Q: What does PBE give for a neutral boron-site vacancy (VB) in rhombohedral BAl5N6 (R3) (48-site supercell)?
A: The net spin moment of the cell is 3 μB and the largest spin moment on one atom is 0.406 μB.

Task: estimate the PBEsol result for Hg substituting for Cd (site 5 of 7) in Cd7ZnSe8 (P3m1) (1 in 21).
Answer: lattice constant a 4.264 Å, lattice constant c 27.99 Å, mean distance from the doped site to its 4 nearest neighbours 2.648 Å and change in volume per atom 0.139 %

Q: What does LAK give for AlB2-type HfB2?
A: The density of states within about 0.4 eV of the Fermi level is 0.086 states/eV per atom.

Q: What does PW91 give for orthorhombic MoGeSi (Cmcm) (remark: doubtful: it includes the strain energy of another functional's geometry)?
A: The formation energy is -0.25 eV per atom.

Task: estimate the PBEsol+D3(BJ) result for cubic Mg4Li4AsP3 (P-43m).
Answer: electron effective mass 0.30 electron masses

Q: What does r²SCAN give for tetragonal Cu3CdTh8 (P422) (remark: doubtful: the k-mesh, or the interpolation on it, may be too coarse)?
A: The lattice constant a is 7.504 Å and the lattice constant c is 5.643 Å.

Q: What does PBE+D3 give for the (010) surface of KSb (P21/c) (14.2 Å film)?
A: The work function is 3.13 eV.

Q: What does LDA give for a neutral platinum-on-titanium antisite (PtTi) in tetragonal PtTiSi (I-4m2) ((001) biaxial strain ε = -0.8% (indexed on the ordered crystal's axes), 24 atoms per cell)?
A: The computed gap between filled and empty levels is 0.021 eV.